## SiC (silicon carbide) [F4̄3m], V on Si's site at the intrinsic stacking fault on (111), charge +1, relative to its site in the bulk on the polar fault's lower-energy side
PBEsol on rescaled r²SCAN geometries (VASP) results
remark: not checked against measurements; uncertain by about 0.01 eV from the potential step across the fault
site energy at 0.3 Å from the fault center toward the cation face (hexagonal stacking): 0.158 eV
site energy at 2.2 Å from the fault center toward the anion face (hexagonal stacking): 0.221 eV
site energy ΔE in a cubic stacking environment, 2.8 Å from the centre of the planar defect towards the cation-terminated face: 0.056 eV

## Si (silicon) [Fd3̄m], As on Si's site at the coherent twin boundary on (111), charge +1, relative to its site in the bulk
PBEsol on rescaled r²SCAN geometries (VASP) results
remark: not checked against measurements
segregation energy in a hexagonally stacked layer 1.2 Å from the fault centre: -0.018 eV
segregation energy in a cubic-stacked layer 2.0 Å from the fault centre: 0.013 eV